{"formula": "clean α-Al2O3(0001)", "case": "surface Al atom (bonded to 3 O; level with the surface's top heavy atom; one of 7 alike)", "xc": "HSE06 ΔSCF on r2SCAN+rVV10 geometries", "remark": "its calibration, in a metal, may not carry over", "core-level Al 2p3/2 binding energy (from the vacuum level, calibrated to one measured line) [eV]": 79.00}